{"formula": "ZrOsP", "sg": "P-62m, No. 189", "case": "neutral vacant Zr site (VZr), Zr-rich", "xc": "r2SCAN meta-GGA", "unrelaxed formation energy E_f [eV]": 3.65, "Δμ_tot [μ_B]": 0.0}